Calculated properties

crystal	space group	method	effective mass of electrons [m_0]
FeCsSbF6	P1, #1	r²SCAN+U	4.40
YHo3N4	Pm-3m, #221	r2SCAN meta-GGA	0.20
ZrNa2Br6	R-3, #148	r²SCAN+rVV10	4.60
BaW2O12P2	P2_1/c, #14	r2SCAN meta-GGA	5.90
CuPmOS	P4/nmm, #129	r2SCAN meta-GGA	0.40
MnAg3F6	P2_1/c, #14	r²SCAN+U	4.80
La2P3N7	C2/c, #15	r2SCAN meta-GGA	1.60
Nb2CaS4	Pbcm, #57	r2SCAN meta-GGA	0.75
Li2CePmSe4	P2/m	r2SCAN meta-GGA	0.59
VMgP2O7	P-1, #2	r²SCAN+U	0.51
MnF3	P-1	r²SCAN+U	1.30
HgB12H12	C2/c, #15	r2SCAN meta-GGA	1.70
Tb2PrRb3Te6	C2/m, #12	r²SCAN+rVV10	0.49
EuRb2F6	P-3m1, #164	r2SCAN meta-GGA	11.00
RbNa2AgBr4	Cmcm	r²SCAN+rVV10	0.38
CoF2	Pa-3	r²SCAN+U	8.70
TiUAlO6	P-31c, #163	r²SCAN+U	2.60
AgCmTe2	P-421m	r²SCAN+rVV10	0.58
BaAg2SiTe2S2	C2	r²SCAN+rVV10	0.59
MgPbCsCl6	P312, #149	r²SCAN+rVV10	3.30
Rb2Sr2NpO6	C2/m	r2SCAN meta-GGA	26.00
C14H12F2N2O3	P-1, #2	r²SCAN+rVV10	26.00
LiEu2AlC4N8	C2/c, #15	r2SCAN meta-GGA	0.97
PbLiKCl6	P312, #149	r²SCAN+rVV10	1.20
CoBiTeO6	P-31c, #163	r²SCAN+U	1.30
C12OBr10	P-1	r²SCAN+rVV10	0.76
CaMgVF6	P-31c	r²SCAN+U	0.57
OsHgCa2O6	R3, #146	r2SCAN meta-GGA	4.20
VAg3F8	C222, #21	r2SCAN meta-GGA	4.80
PbIBr (lead bromide iodide)	P3m1, #156	r²SCAN+rVV10	0.42
NiSbF5	P-1, #2	r²SCAN+U	3.90
WLi3F7	R3m, #160	r²SCAN+U	2.50